{"formula": "RbTlGeS3", "sg": "#12", "xc": "r2SCAN+rVV10", "magnetic moment [μB/atom]": 0.00}
{"formula": "TiV3", "sg": "#225", "xc": "r2SCAN", "mass density [g/cm^3]": 5.59, "E_coh per atom [eV/atom]": 4.67, "DOS(EF) [per eV per atom]": 1.18}
{"formula": "Pb3V2O8", "sg": "R-3m", "xc": "r2SCAN+rVV10", "magnetic moment [μB/atom]": 0.00}
{"formula": "Mg14ZnMnO16", "sg": "#123", "case": "(001) facet", "xc": "r2SCAN+U", "surface formation energy [J/m²]": 1.04}
{"formula": "MnFeB2", "sg": "#38", "case": "double counting: fixed, bands: pbesol, kelvin: 300", "xc": "PBEsol+DMFT at 300 K with a fixed double counting, paramagnetic", "Eg (DMFT, paramagnetic) [eV]": 0.0, "mass enhancement m*/m from DFT+DMFT": 4.80, "electronic specific heat coefficient γ per formula unit from dynamical mean-field theory [mJ/(mol K²)]": 107.3, "largest long-lived local moment along one axis in paramagnetic DMFT [μ_B]": 1.40, "largest DMFT instantaneous on-site magnetic moment (z component) [μ_B]": 2.39}
{"formula": "Rb2Sn2O3", "sg": "R-3m", "xc": "r2SCAN+rVV10", "magnetic moment [μB/atom]": 0.00}
{"formula": "W2B", "sg": "#140", "case": "(101) facet", "xc": "r2SCAN", "electron work function [eV]": 4.37}
{"formula": "LiAlTe2", "sg": "I-42d", "xc": "diffusion Monte Carlo on cohesion (with LDA's fixed nodes)", "atomisation energy per atom calculated with diffusion QMC [eV/atom]": 3.38}
{"formula": "CuP2", "sg": "P21/c", "xc": "HSE06", "calculated lowest direct bandgap [eV]": 1.55}
{"formula": "CaCu3Ti4O12", "sg": "Im-3", "case": "(211) surface", "xc": "r2SCAN", "surface formation energy [J/m²]": 1.42}
{"formula": "ZrPtSn", "sg": "#216", "xc": "r2SCAN", "e33,max [C/m²]": 0.02, "maximum longitudinal piezoelectric strain coefficient [pC/N]": 0.1, "piezoelectric voltage coefficient g33 along the direction of its maximum [mV m/N]": 0.8, "largest shear piezoelectric strain constant [pC/N]": 0.2, "hydrostatic piezoelectric charge coefficient [pC/N]": 0.0, "maximum electromechanical coupling coefficient k_t² [%]": 0.0}
{"formula": "Sc4AsS3", "sg": "#139", "xc": "r2SCAN+rVV10", "magnetic moment [μB/atom]": 0.00}
{"formula": "Li2CaI4", "sg": "#65", "xc": "derived from diffusion Monte Carlo on cohesion (with LDA's fixed nodes) and from the RPA on formation and cohesion (on r2SCAN's orbitals)", "cohesive energy missed by the RPA [eV/atom]": 0.20}
{"formula": "Bi4GeTe7", "sg": "P-3m1", "xc": "r2SCAN+rVV10", "incompressibility [GPa]": 32}
{"formula": "MnAs2O4", "sg": "#135", "xc": "r2SCAN+U", "calculated lowest direct bandgap [eV]": 2.33}
{"formula": "Th2Cu2Sn", "sg": "#65", "case": "(061) facet", "xc": "r2SCAN+rVV10", "electron work function [eV]": 3.55}